Within r2SCAN+U, rhombohedral CsVF₃ (R3̄m, rhombohedral) is found to have a calculated energy gap of 3.33 eV.